glassy Al2SiO5, reaction Al-O + NH3 → Al-NH2 + H-O of one molecule with one Al-O bond, one bond selected for low TS and product energies, r = 1.72 Å, CN(attacked Al) = 4 O, CN(leaving O) = 2 Al, angle at the leaving atom 169°
functional: rev-vdW-DF2 on r2SCAN+rVV10 geometries
remark: the same calculation in r2SCAN+rVV10 missed its lab check on reaction energies; a learned potential made the glass; other bonds change too; the search is unsure in glasses with a metal; the attacked bond doesn't fully break
reaction energy relative to the gas-phase molecule and the pristine glass (negative = exothermic): -1.05 eV

gas-phase abstraction Ru(acac)2(CO)2 + CH3 → Ru(CH3C(O)CHC(CH2)O)(acac)(CO)2 + CH4, acac: acetylacetonate
functional: PW6B95-D3(BJ)//ωB97X-D3(BJ)
remark: the same calculation in ωB97M-V missed its lab check on transition metals' reaction enthalpies
ΔHr(T = 298 K): -51.1 kJ mol⁻¹